First-principles data

one-shot HSE06 on r²SCAN+rVV10 orbitals and geometries run on a free-standing (101) film of 6 cation layers cut from tetragonal (P42/nmc) ZrO2, indexed on a 3.6 × 3.6 × 5.2 Å cell, bare, doped with 1 Al for Zr and 1 F for O per 45 Å² cell, dopants in the outermost cation layer (remark: not checked against measurements; the k-mesh can miss a band edge) finished: dopant-side surface ionization potential = 7.99 eV, ionization energy (IE) on the side opposite the dopants = 7.89 eV, χ (dopant-side surface) = 2.51 eV, depth of the conduction band minimum below the vacuum level of the far face = 2.40 eV, calculated Eg (counting any surface states) = 5.48 eV
r²SCAN+rVV10 run on a free-standing (001) film of 6 cation layers cut from tetragonal (P42/nmc) HfO2, indexed on a 3.6 × 3.6 × 5.2 Å cell, with 1 × (O replaced by 2 Cl) on each face per 25 Å² cell (remark: the same calculation in HSE06 missed its lab check; it may have no barrier to the lower form; only metastable; the k-mesh can miss a band edge) finished: ionisation potential from the bulk valence band maximum averaged over the two faces = 9.25 eV
HSE06 on r²SCAN+rVV10 geometries run on a free-standing (100) film of 6 cation layers cut from non-polar orthorhombic (Pbcn) ZrO2, indexed on a 5.0 × 5.6 × 5.2 Å cell, with 1 × (O replaced by NH) on each face per 29 Å² cell (remark: not checked against measurements; the Pbcn crystal isn't quite a minimum; it may have no barrier to the lower form; sensitive to the arrangement of H; only metastable; the k-mesh can miss a band edge) finished: mean ionization potential (IP) of the top and bottom surfaces = 6.55 eV, mean electron affinity of the two faces = 2.01 eV, calculated Eg (counting any surface states) = 4.55 eV
r²SCAN+rVV10 run on free-standing (100) slab of nonpolar orthorhombic (Pbcn) Hf0.5Zr0.5O2 with 6 cation layers, orientation referred to a 4.9 Å × 5.7 Å × 5.2 Å cell, cation planes alternately Hf and Zr, 1 surface O replaced 1:1 with NH per 30 Å² on each face (remark: not checked against measurements; it may have no barrier to the lower form; sensitive to the arrangement of H; only metastable; the k-mesh can miss a band edge) finished: mean ionization potential (IP) of the top and bottom surfaces = 6.14 eV, mean electron affinity of the two faces = 2.24 eV, calculated Eg (counting any surface states) = 3.91 eV